DFT results

With r²SCAN, we obtain for magnesium impurity at the CSL Σ9 (221)[1-10] symmetric tilt boundary in fcc iridium (0.89 nm² per solute atom) (remark: this method missed its lab check) a ΔE_seg for the most stable segregation site, bulk Ir substitutional reference (negative = attractive) of -0.24 eV.